r²SCAN gives LiY$_3$Br$_2$ in P$\bar{3}$m1 a mass density of 4.48 g/cm3, a ΔE vs. competing phases of 70 meV atom⁻¹, a crystal binding energy relative to isolated atoms of 3.77 eV per atom and a DOS(E$_F$) of 0.39 per eV per atom.

PBEsol predicts that the AlIn$_3$PAs$_3$/AlGaAsSb heterostructure with a cation-first interface and +0.7% strain in AlGaAsSb has an absolute strain in the barrier layer of 0.178 %.

HSE (25% exact exchange in Si, 33% in Ge) defect energies with mass action predicts that Si with 25% Ge, doped with 10^19.6 cm⁻³ Al, grown at 900 °C with 10^−1 bar of hydrogen, annealed at 300 °C has a log10 of the hole concentration in cm⁻³ of 19.60 and a μ − μ$_{sat}$ of 0.00409 eV.

HSE with exact exchange tuned to Koopmans' condition for each design gives a hole in MgO at strains of +0.7% and 0% a hopping barrier of 0.0963 eV and a residual energy after hole removal of 0.000 eV.